At the r2SCAN on HSE06 geometries level, the Ge-Co pair (Ge_Si–Coᵢ) in silicon-I (charge +1, spin 1, about C2v symmetry, nucleus: Si with 4 Si at 2.36 to 2.39 Å and 1 Co at 2.75 Å, 2.75 Å from the atom with the most spin, mean of 4 alike) (remark: the isotropic part lacks core polarization) shows an isotropic ²⁹Si hyperfine coupling a of -7.57 MHz and an axial ²⁹Si hyperfine coupling b (A∥ = a + 2b) of -1.17 MHz.